## V_Si near the 4H-SiC/SiO$_{2}$ interface, SiO$_{2}$ on both polar faces, 1.3 Å into the 4H-SiC from interface 2, the C face, (000-1), of 4H-SiC against SiO2, at a site bonded to 4 C, Fermi level at the VBM of 4H-SiC, against Si
r2SCAN results
remark: one site in one model; the defect moves or rebonds away from this site; not checked against measurements
formation energy, charge state +2: 0.78 eV
formation energy, charge state +1: 1.58 eV
formation energy, charge state 0: 3.84 eV
formation energy, charge state -1: 5.82 eV
formation energy, charge state -2: 8.96 eV

## EtCp adsorbed on Si-terminated IrSi(011) (axes b < a < c)
optB88-vdW//rev-vdW-DF2 results
remark: the same calculation in rev-vdW-DF2 missed its lab check
formation energy ΔE$_{f}$ with respect to gaseous CH$_{4}$ and H$_{2}$: 5.81 eV